Task: estimate the r2SCAN+rVV10 result for the band of the O-H stretch of OH bonded to Hf (the 3rd highest in wavenumber of 3 such; one mode per cell) at the reacting site before the step Hf-O-H* + ZrCl4 → Hf-O-ZrCl3* + HCl (earlier: HfCl4 binds at O-H and loses Cl as HCl, then H2O replaces the grafted group's Cl with OH, releasing HCl (three times)) on α-cristobalite SiO2(101) with 4.9 single silanols per nm² (1.6 nm² cell).
Answer: mean length of the stretching bonds 0.962 Å and Cartesian force constant between the bond's two atoms (along the bond) 49.6 eV/Å²

Q: What does r2SCAN+rVV10 give for the band of the Si-Cl stretch of Cl bonded to Si (mixed with the Si-Si stretch of Si bonded to three Cl and Si; one mode per cell) at the reacting site after the step Si-H* + SiCl4 → Si-SiCl3* + HCl on H-terminated Si(100)-(2×1) (one H per dimer atom) (1.2 nm² cell) (remark: the product may have lower forms)?
A: The mean length of the stretching bonds is 2.052 Å, the Cartesian force constant between the bond's two atoms (along the bond) is 14.2 eV/Å² and the share of the named motion in the band is 50 %.